hybrid DFT (HSE06) predicts that interstitial H near the interface of amorphous ZrO2 on amorphous Al2O3 (0.3 Å into the amorphous Al2O3 from interface 2, bonded to 1 O at charge +1, bonded to 2 Zr at charge -1) (remark: one site in one model; a metastable level; the H stays a proton, with its electrons on the stack's own atoms; this method missed its lab check) has a (+1/0) charge transition level above the a-ZrO2 VBM of 4.71 eV, an E_CBM(a-ZrO2) − ε(+1/0) of 0.35 eV, a (+1/0) charge transition level above the a-Al2O3 VBM of 4.32 eV, an E_CBM(a-Al2O3) − ε(+1/0) of 1.12 eV, a (0/-1) charge transition level above the a-ZrO2 VBM of 2.42 eV and an E_CBM(a-ZrO2) − ε(0/-1) of 2.64 eV.
DFT (r2SCAN) predicts that near-interfacial V_O defect with one H atom added, a-ZrO2 on a-SiO2 (0.3 Å into the amorphous ZrO2 from interface 1) (remark: one site in one model; a metastable level in HSE06; the glass itself may hold the carrier; the passivant doesn't stay bonded at the defect; includes a wider rearrangement of the stack; the same calculation in HSE06 missed its lab check) has a (+3/+2) charge transition level above the a-ZrO2 VBM of 3.78 eV and a (+2/+1) charge transition level above the a-ZrO2 VBM of 0.10 eV.